Simulation summary

Formula, Symmetry, Case, Method, Remark, Result, experiment
rhombohedral BiFeO3, R3c, -, DFT-HSE06, without LO-TO splitting, maximum zone-center phonon frequency (no LO-TO splitting) 674 cm⁻¹, "highest zone-centre phonon = 525 cm⁻¹ (rhombohedral R3c, bulk sample, E mode, Raman spectroscopy)"
Ga1 Pr4 Se3, R-3m, spin-orbit: if heavy, DFT-r2SCAN, -, "electron-phonon-coupling-weighted log-average phonon energy 10.5 meV; clean-limit London penetration depth (r2SCAN, with any spin-orbit correction) 73 nm; intrinsic coherence length ξ0 (r²SCAN, SOC-corrected where applicable) 457 nm; r2SCAN pairing gap variation over the Fermi surface, with spin-orbit correction if any 74 %; λ⟨ω²⟩ (r2SCAN, with any SOC correction) 83 meV²", -
Cl1 O3 Se1 Tm1, Pnma, -, DFT-HSE06, 4f levels left out, calculated band gap 5.9 eV, -
Ge1 Te5 Zr4, C2/m, -, r2SCAN+rVV10, -, formation energy from the elements -1.0 eV per atom, -
Fe13Si2, P-1, -, DFT-r2SCAN, -, ratio of the two largest principal plasma energies (smaller/larger) 0.96; solar absorptance of a flat surface 38 %; light transmittance τv of a layer of thickness 200 nm under daylight illumination 0.00 %; plasmonic quality factor −ε1/ε2 at 555 nm 0.11; reflectivity R(λ = 555 nm) 54 %; polarization contrast in reflectance at 555 nm 2 points, -
Be1 Cd2 O3, Cmc2₁, -, DFT-HSE06, -, formation energy from the elements -1.6 eV per atom, -
cubic perovskite BaRuO3, Pm-3m, -, DFT-r2SCAN, -, absorption length at 30.4 nm (TDDFT) 16.7 nm; absorption length at 58.4 nm (TDDFT) 4.6 nm; reflectivity at 30.4 nm (TDDFT) 1.94 %; reflectivity at 58.4 nm (TDDFT) 17.4 %, -
O2 Te1 Y2, I4/mmm, -, "r2SCAN with independent particles and HSE06's gap, at 589 nm", -, birefringence Δn at 589 nm for a photon energy below the direct gap 0.344; refractive index at 589 nm (for photon energies below the direct gap) 2.68, -
GaSbS4, P2/m, "temperature: 300, mass of: Ga, mass: 114.8", "Boltzmann equation in r2SCAN+rVV10, with Ga's mass set to 114.8", -, "average lattice thermal conductivity at 300 K (BTE, r2SCAN) with the atomic mass of one element changed 4.90 W m⁻¹ K⁻¹; largest eigenvalue of κ_lat (r2SCAN, phonon BTE, T = 300 K, one element's mass altered) 6.70 W m⁻¹ K⁻¹; κ_lat along the lowest-conductivity axis (T = 300 K, BTE, r²SCAN, mass of one atomic species changed) 1.69 W m⁻¹ K⁻¹; κ_lat anisotropy ratio (max/min) at 300 K from the r2SCAN phonon BTE with mass substitution on a single element 3.96; isotopically pure average lattice thermal conductivity at 300 K (r2SCAN, BTE, one element's mass changed) 4.92 W m⁻¹ K⁻¹; mean fractional linewidth ⟨Γ/ω⟩ at T = 300 K from the phonon BTE (r2SCAN, one element assigned a different mass) 3.40 %", -
MAX-phase Ti₂AlN (0001), -, -, DFT-r2SCAN, -, surface energy per unit area 2.4 J/m^2, -
TaNb2VTe8, P-3m1, -, DFT-r2SCAN, -, mean absorption cross section per unit volume of a small sphere in water at wavelengths from 400 to 700 nm 15.3 μm² per μm³, -
Ag1 F6 Sn1, P-1, -, "Meep, on r2SCAN with the gap of HSE06", -, extinction ratio of the wire grid at 365 nm 0.7 dB; transmittance of the wire-grid polariser at a wavelength of 365 nm 90 %, -
Ba1 Nb2 O6 Ti2 (101), P4/mmm, -, DFT-r2SCAN, -, work function φ 3.0 eV, -
Ag1 Sb1 Y1, F-43m, -, "r2SCAN+rVV10, with independent particles", -, "imaginary part of the film's refractive index at 193 nm 1.84; Re(ñ) of the film at 193 nm 1.08; layer thickness d (OD = 3, λ = 193 nm) 61 nm", -
Ga3 Y4 Zn1, Pmm2, -, DFT-r2SCAN, -, net magnetic moment μ 0.1 μB/atom, -
Ca1 Ge3 Pt1, I4mm, -, DFT-r2SCAN, -, mean atomic volume 20 Å^3/atom, -